Simulation summary

| formula | symmetry | system | method | remark | surface energy [J/m²] |
|---|---|---|---|---|---|
| (110)-oriented Ca3 Cu1 N2 O1 surface | P4/mmm, #123 | thickness t = 7.4 Å | BEEF-vdW | doubtful: it includes the strain energy of another functional's geometry | 0.66 |
| (100)-oriented Ag1 S2 Y1 surface | C2, #5 | thickness t = 16.6 Å | r²SCAN | - | 0.60 |
| (110)-oriented Hf1 In1 Nb1 surface | I4mm, #107 | thickness t = 7.5 Å | r2SCAN+D3(BJ) | - | 2.07 |
| (010)-oriented Hg2 Mg1 S1 Se2 surface | Cmc2₁, #36 | thickness t = 7.3 Å | PBEsol | - | 0.28 |
| zirconium dodecaboride (ZrB₁₂) | Fm-3m, #225 | (001) slab, thickness t = 11.0 Å | r2SCAN+SOC | - | 3.97 |
| (10-11)-oriented Hf1 Nb2 Ta2 surface | R-3m, #166 | thickness t = 11.7 Å | r2SCAN+SOC | doubtful: it includes the strain energy of another functional's geometry | 2.62 |
| (10-10)-oriented Al3 La3 Rh1 Sn2 surface | P-62m, #189 | thickness t = 6.4 Å | optPBE-vdW | doubtful: it includes the strain energy of another functional's geometry | 0.90 |
| (10-10)-oriented Al3 Hf3 Ni2 Pd1 surface | P-62m, #189 | thickness t = 18.0 Å | HSE12 | doubtful: it includes the strain energy of another functional's geometry | 2.40 |
| (110)-oriented Ag1 Sc1 Y2 surface | P4/mmm, #123 | thickness t = 9.9 Å | PBEsol | - | 1.03 |
| (110)-oriented Fe2 La2 N1 P2 surface | C2/m, #12 | thickness t = 3.5 Å | HSE06 | doubtful: it includes the strain energy of another functional's geometry | 1.13 |
| BaI2O6 | C2/c | (110) surface, 12.3 Å film | HSE06 | - | 0.25 |
| (0001)-oriented Au1 Co2 Sc4 surface | R-3m, #166 | thickness t = 7.1 Å | PET-OMat-S (machine-learned potential) | - | 1.01 |
| (11-20)-oriented Cu1 Sb1 Sn1 surface | P3m1, #156 | thickness t = 4.0 Å | SevenNet-l3i5 (machine-learned potential) | - | 0.24 |
| (100)-oriented Ag2 As1 Ba1 Bi1 surface | P4/nmm, #129 | thickness t = 9.4 Å | PBEsol | - | 0.65 |
| (110)-oriented Al1 Co1 Ir1 Mn1 surface | F-43m, #216 | thickness t = 8.3 Å | HSE06 | doubtful: it includes the strain energy of another functional's geometry | 1.94 |
| (010)-oriented Cl1 Cu1 In2 Se3 surface | Cm, #8 | thickness t = 4.1 Å | SevenNet-l3i5 (machine-learned potential) | - | 0.27 |